DFT results

pristine Ru(0001), reaction C6H9* + H2O → BuCCH + OH* at a full inhibitor layer of 1-hexyne (bound by BuCCH → C6H9* + ½ H2; 6.3 per nm²), surface cell area 1.57 nm² by optB88-vdW//r²SCAN+rVV10 (remark: r2SCAN+rVV10 missed its lab check on layers' densities and losses; other bonds change too) -> reaction energy (from the separated reactants to the adsorbed products) 0.43 eV, reaction energy (from the separated reactants to the separated products) 2.17 eV, desorption energy of the gaseous product 1.75 eV
amorphous HfO₂ with 6.7 OH/nm², reaction HfCl4 → HfCl3* + Cl* at a full inhibitor layer of pinacolborane (bound by HBpin + H* → BC6H12O2* + H2; 3.3 per nm²), less one molecule per cell,, surface cell area 1.19 nm² by rev-vdW-DF2//r²SCAN+rVV10 (remark: not checked against measurements; one patch of a glass that a learned potential made) -> reaction energy (from the separated reactants to the adsorbed products) -0.84 eV
pristine (100) surface of TiN, reaction Ru(EtCp)(NC4H4) → Ru(EtCp)* + NC4H4* (Ru(EtCp)(NC4H4) = (ethylcyclopentadienyl)(pyrrolyl)ruthenium), surface cell area 1.16 nm² by optB88-vdW//r²SCAN+rVV10 (remark: not checked against measurements) -> reaction energy (from the separated reactants to the adsorbed products, with the surface annealed) -2.53 eV
pristine Cu(111), reaction [C6H5O]* + HfCl4 → Cl* + [C6H5O]HfCl3 at a full inhibitor layer of phenol (bound by phenol → C6H5O* + ½ H2; 4.7 per nm²), surface cell area 1.48 nm² by rev-vdW-DF2//r²SCAN+rVV10 (remark: not checked against measurements) -> reaction energy (from the separated reactants to the adsorbed products) -1.00 eV, reaction energy (from the separated reactants to the separated products) -0.42 eV
dried amorphous SiO₂ with 1.4 × 10¹⁴ free OH/cm² and strained, exposed surface Si, reaction [C4H9S]* + Ru(tmm)(CO)3 → [C4H9S]Ru(tmm)(CO)2* + CO (Ru(tmm)(CO)3 = tricarbonyl(trimethylenemethane)ruthenium) at a full inhibitor layer of butanethiol (bound by BuSH → C4H9S* + H*; 0.7 per nm²), surface cell area 1.45 nm² by rev-vdW-DF2//r²SCAN+rVV10 (remark: not checked against measurements; one patch of a glass that a learned potential made; the slab has a lower form) -> reaction energy (from the separated reactants to the adsorbed products) 0.36 eV, reaction energy (from the separated reactants to the separated products) 0.55 eV